DFT results

[DFT-PBEsol] Fe1 Mn1 Ni2 (space group Pmm2): longest distance from Fe to its first shell of neighbours = 2.496 Å
[DFT-PBEsol] LaFeO3 (space group Pnma), +2.25% biaxial strain in the (010) plane: longest distance from Fe to its first shell of neighbours = 1.980 Å, strain normal to the (010) plane = -1.655 %
[DFT-PBEsol] Fe2 O1 Se1 (space group Cmmm), biaxial ε∥ = -1%, (001) plane: longest distance from Fe to its first shell of neighbours = 1.901 Å, strain normal to the (001) plane = 1.732 %
[DFT-PBE] Co3 Fe2 Ni3 (space group Pmmm), -1.2% axial strain in the [100] direction: longest distance from Fe to its first shell of neighbours = 2.523 Å, mean transverse strain = 0.496 %
[DFT-PBE] F3 Fe2 O1 (space group Cmcm), biaxial ε∥ = +1%, (001) plane (remark: not the ground state): longest distance from Fe to its first shell of neighbours = 2.174 Å, strain normal to the (001) plane = -0.919 %
[DFT (LDA)] Co1 Fe2 Ni1 (space group Pmmm), biaxial ε∥ = -1%, (001) plane: longest distance from Fe to its first shell of neighbours = 2.490 Å, strain normal to the (001) plane = 0.595 %
[DFT-PBE] Co9 Fe1 (space group Amm2), external pressure of 3 GPa: longest distance from Fe to its first shell of neighbours = 2.504 Å, change in volume = -1.383 %
[DFT-PBEsol] Co1 Fe1 (space group Cmmm), -1% axial strain in the [001] direction: longest distance from Fe to its first shell of neighbours = 2.430 Å, mean transverse strain = 0.338 %